Simulation summary

When Ir-193 Moessbauer spectrometry of lithium magnesium iridium oxide (Li3Mg2IrO6) in C2/m, no. 12 is calculated with r2SCAN meta-GGA, the Ir isomer shift relative to Ir metal is -0.01 mm/s.
When Ir-193 Moessbauer spectrometry of Ta-Rh-Ir compound Ta6Rh5Ir in Immm, no. 71 is calculated with r2SCAN meta-GGA, the Ir isomer shift relative to Ir metal is 1.24 mm/s.
When the 193Ir Mössbauer spectrum of Ca2PuIr2 in Immm is calculated with r2SCAN meta-GGA, the Ir isomer shift relative to Ir metal is 1.97 mm/s.
When the 193Ir Mössbauer spectrum of TaIrCuAl in F-43m is calculated with r2SCAN meta-GGA, the Ir isomer shift relative to Ir metal is 1.41 mm/s and the Ir quadrupole splitting is 0.00 mm/s.
We ran r2SCAN meta-GGA on Ir-193 Moessbauer spectrometry of calcium rhodium iridium phosphide (CaRhIrP2) in C2/m, no. 12 and found that its Ir isomer shift relative to Ir metal is -0.38 mm/s.